| compound | space group | case | theory | remark | result |
|---|---|---|---|---|---|
| calcite-type ScBO3 | R-3c | - | r2SCAN | - | electron self-trapping energy 0.45 eV; self-trapped electron level depth 1.46 eV; depth of the small electron polaron state localised on scandium 1.46 eV |
| ErOF | Pnma | interstitial Na | r2SCAN, against HSE06's band edges | 4f levels left out | donor transition level below the conduction band minimum 1.23 eV; deepest defect energy level (above the VBM or below the CBM, whichever is closer) 1.23 eV |
| Zn15Co16TiS32 | P-4 | neutral S vacancy | r2SCAN | - | vacancy-induced change in total magnetic moment -2 Bohr magnetons |
| SrCaTe2 | R-3m | - | r2SCAN+rVV10 | - | shear modulus G 25 GPa; modulus of elasticity in tension 62 GPa |